Computed values

Crystal; Space group; System; Method; Remark; Result
amorphous SiBCN containing 8 atomic percent hydrogen (modeled as Si28B24N54C8H10); -; reaction B-C + HBr → B-Br + H-C of one molecule with one B-C bond, attack on B (linked to 2 N, 1 C) with C leaving (linked to 2 B, 2 Si, at 99°/111°/118° to the breaking bond), for one representative linkage of 1.55 Å; r²SCAN+rVV10; "the glass is a bond-switching model; this glass's gap and easiest reactions may be those of defects; the molecule splits at another bond first"; ZPE-corrected minus uncorrected reaction energy (both measured from the free gas and the empty glass) 0.16 eV
Mo; Im-3m; Si-Cl pair (Si on Mo's site and Cl on Mo's site), 108-site supercell, 3.15 Å apart, on lattice sites 2.73 Å apart, sharing no host neighbours; r²SCAN; "this method missed its lab check on indium's pairs in Cu and Ag; may not be converged with the k-mesh"; E_bind (> 0 attractive, < 0 repulsive) 0.052 eV
N3≡Ga• dangling bond near the SiO2/Al0.25Ga0.75N polar-face interfaces; -; 0.6 Å into the Al0.25Ga0.75N from interface 1, the metal face, (0001), of Al0.25Ga0.75N against SiO2, total charge 0, reaction: among the atoms of Ga-H + HCl, a step that breaks Ga-O, Ga-H and Cl-H and forms Al-Cl and H-H; HISS; "one path at one site in one model; a more direct path may be much lower; an end point may not be fully relaxed; may include a change elsewhere in the stack; the climb out of an intermediate well exceeds this barrier; more than one step, with one saddle converged; not checked against measurements"; forward energy barrier 0.15 eV
a-InGaZnO (In:Ga:Zn = 3:2:1); -; "O atom (of a hydroxyl; neighbours Ga at 2.04 Å (which has 5 O), In at 2.22 Å (6 O), In at 2.41 Å (6 O); H at 0.972 Å; 0.97 Å from the defect) at interstitial H (charge +1; as a hydroxyl; nearest metals Ga at 2.5 Å, In at 2.6 Å, In at 2.8 Å, In at 3.1 Å and In at 3.3 Å), spectrum broadened by 1 eV, photon energies calibrated using the experimental ZnO peak"; r²SCAN with half a core hole; "not checked against measurements; a learned potential made the glass"; "O K-edge XAS peak cross-section (1st of 3 peaks) 1.22 Mb; O K-edge XANES peak height (absolute cross section, 2nd of 3 peaks) 1.14 Mb; O K-edge XAS peak height (absolute cross section, 3rd of 3 peaks) 0.95 Mb"
amorphous In-Ga-Zn oxide (In:Ga:Zn = 2:3:1); -; O atom (bonded to 2 In and 2 Ga at 1.84 to 2.29 Å), defect-free, quenched sample 6; r²SCAN with semicore states; "such values missed their lab check; a learned potential made the glass"; ¹⁷O quadrupolar coupling constant C_Q 3.88 MHz
hydrogen-terminated 4H-SiC(0001) with one Si-H bond per top-layer Si atom; -; etch step (*C)3Si• + CCl4(g) → (*C)3SiCl + CCl3(g) (the dangling bond taking Cl from CCl4), computational cell spanning 0.98 nm² in the surface plane; HSE06-D3(BJ)//r²SCAN+rVV10 with a CCSD(T) cluster correction; "this method missed its lab check on barriers; no saddle was found; on the hexagonally stacked one of this polytype's two terraces; semilocal DFT tends to lower or remove radicals' barriers"; ΔE_overall (maximum of later-state minus earlier-state energy, incl. desorption) 0.35 eV
amorphous Al2O3 sandwiched between Mo(110) electrodes with 6.2 additional O atoms/nm²; -; "Al atom (bonded to 3 O at 1.72 to 1.77 Å and 1 C at 1.89 Å; bonded to the added C; 2.8 Å into the amorphous Al2O3 from the electrode's outer plane) at C on O's site (0.9 Å outside the electrode's outer plane) in a stack"; r²SCAN ΔSCF; "atoms' shifts narrowly missed their lab check; one small model of the interface; the stack has a lower, rebuilt form; includes a wider rearrangement of the stack; atoms move off their sites; the frozen core made Al's shifts 12% off in test molecules"; Al 2p binding energy shift with respect to the same atom without the defect -1.04 eV
bare Al(111); -; ordered monolayer of the thiol C11H25NS (R-SH → RS* + ½ H2, R = 11-aminoundecyl), 4.15 molecules per nm², 2 per cell; r²SCAN+rVV10 on rev-vdW-DF2 geometries; "not checked against measurements; a thicker slab binds a little more weakly"; monolayer formation energy per molecule from the uncoated substrate and the vapor (negative values favorable) -2.09 eV
wurtzite aluminium nitride; -; rhenium replacing aluminum (ReAl), N↑ − N↓ equivalent to 5 μB at q = -1 and 4 μB at q = -2, higher-lying local minimum at q = -2; HISS; such values missed their lab check; "vertical emission energy for radiative capture of an electron by the defect in charge state -1 0.05 eV; vertical absorption energy for exciting an electron from the defect at charge -2 to the conduction band 1.70 eV; vertical emission energy for recombination of a valence band hole with the defect in charge state -2 4.91 eV; vertical excitation energy from the VBM to the defect level, initial charge state -1 6.57 eV"
XeF2 on aminated m-HfO2(001) (3.8 bridging NH2 and 3.8 bridging OH per nm²); -; coverage 0.95 per nm², reacted: split into Xe (unbound) and 2 × F (on Hf), 2 Xe-F bonds opened; HSE06-D3//r²SCAN+rVV10; "not checked against measurements; the surface is metastable, as it has a lower form; other products may be lower"; reactive adsorption energy relative to the gas-phase molecule (negative = exothermic) -3.43 eV
rutile tin(IV) oxide; P42/mnm, tetragonal; copper replacing tin (CuSn), charge state -1, 2 unpaired electrons; HSE06; -; "on-site force constant of Cu along the softest direction 13.7 eV/Å²; Cu self-force constant in the principal direction of intermediate stiffness 13.9 eV/Å²; maximum principal value of the onsite force-constant tensor Φ_ii of the copper atom 19.9 eV/Å²"
fluorinated α-Al2O3(0001) with 15.3×10¹⁴ F/cm²; -; ligand transfer F* + Si(CH3)3(OCH3) → OCH3* + SiF(CH3)3, which hands OCH3 to a top Al atom (originally bonded to 3 O and 3 F), simulation cell with a 1.37 nm² cross-section parallel to the surface; r²SCAN+rVV10; "this method missed its lab check on barriers; a surface atom is also pulled from its site"; "E(TS) − E(adsorbed state) 2.55 eV; relative energy of the transition state, with the separated reactants as zero 2.13 eV; reverse barrier from the adsorbed products 0.72 eV"